Calculated properties

Compound & Case & Functional & Remark & Result \\
\hline
polar orthorhombic (Pca21) Hf0.5Zr0.5O2 with Ho on 6.25% of the cation sites and compensating vacancies on 1.56% of the O sites & stress-free, one quasi-random Hf15Zr15Ho2O63 cell, uniform polarization reversal through the tetragonal structure & r2SCAN+rVV10 & not checked against measurements & switching barrier E$_b$ 46.6 meV per formula unit; relative energy of the reversed state (initial state = 0, dopants not redistributed) 16.2 meV per formula unit; spontaneous polarization P$_s$ (half the switched charge along c) 48.9 μC/cm² \\
N incorporated interstitially just under the mixed Al–Ni termination of NiAl(110) & nitrogen overlayer of 5.7 atoms/nm² (4 per cell), most loosely bound atom at its most stable interstitial site 2.15–4.3 Å deep, others left adsorbed & BEEF-vdW on rescaled rev-vdW-DF2 geometries & the same calculation in rev-vdW-DF2 missed its lab check on pure metals & relative energy vs. surface N 0.60 eV \\
cobalt thermal ALD on the Co(0001) surface by alternating Co(CO)$_3$(NO) and H$_2$O$_2$ pulses & doses: 10 Pa for 2 s then 100 Pa for 10 s, with 5 s purges & a mean-field microkinetic model on optB88-vdW//rev-vdW-DF2 (worse than guessing on published processes) & this model missed its lab check; the model has no sink for the precursor's carbon, so any that stays limits growth; unlimited, CVD-like growth from an endless supply of gas, with solid CoN (which is unstable to its elements at 300 °C, and so stands for an impure film) favoured; the precursor alone deposits more if its residues can form a compound & net growth per cycle of cobalt at a deposition temperature of 300 °C 27 atoms/nm²; net growth per cycle of cobalt at a deposition temperature of 400 °C 1300 atoms/nm² \\
α-phase Al$_2$O$_3$(0001) surface after hydroxylation, with an areal density of bridging OH of 15.3 nm⁻² & reaction O-H* + O-SiH2(NEt2)* → (O)2SiH2* + HNEt2 (later ligand exchange; following O-H* + SiH2(NEt2)2 → O-SiH2(NEt2)* + HNEt2; the grafted Si is bonded to one O of the surface), slab model with a 1.37 nm² lateral cell & HSE06-D3(BJ)//r2SCAN+rVV10 & not checked against measurements & reaction energy including product desorption, at the best site found 0.47 eV \\
cubic diamond (carbon) & point defect Se$_\text{C}$, charge -1, spin 1/2, about Cs symmetry, nucleus: C with 4 C at 1.51 to 1.55 Å, 3.78 Å from the atom with the most spin, mean of 2 alike & HSE06 & this charge is never the stable one; probably depends on the cell's size & isotropic ¹³C hyperfine coupling constant 27.0 MHz; dipolar ¹³C hyperfine coupling constant T (A∥ = a$_{iso}$ + 2T) 1.03 MHz; atomic spin population (Voronoi partitioning) 0.012 electrons; atomic s spin population ρ$_s$ (PAW sphere) 0.004 electrons; integrated p spin density inside the atomic PAW sphere 0.006 electrons \\
otherwise bare GaSb(110) & reaction AsH2* → AsH* + H* (decomposition of an adsorbed fragment; the group's H moves to a surface Sb atom that is three or more bonds from its site, and its As atom bonds to a surface Ga atom that is two bonds from its site) at two bonded surface atoms (Ga-AsH2 and Sb-H), slab model with a 1.58 nm² lateral cell & r2SCAN+rVV10 & this method missed its lab check on barriers; the surface rearranged as it relaxed & energy barrier 1.57 eV; energy barrier of the reverse step 0.19 eV \\
Cl-segregated W(001)/TiN(001) coincidence interface & 0.80 nm² of interface per solute atom, surface cell ratio 8:9, relative rotation 45°, residual TiN strain -0.2% / -0.2% & PBEsol & the same calculation in r2SCAN missed its lab check; an idealized interface, with no sites tried inside the TiN; a lower, rearranged form isn't counted & Rice-Wang change in cleavage work per impurity atom (negative when embrittling), impurity left on the TiN side of the cleaved interface -2.37 eV \\
SF$_6$ on GaN(0001) terminated by a 3:1 mix of NH$_2$ and NH$_3$ on the top Ga atoms & molecularly adsorbed at 0.95 per nm² & RPBE-D3//r2SCAN+rVV10 & not checked against measurements; the slab has an unscreened polarization field & E$_{ads}$ (negative for stable adsorption) -0.18 eV \\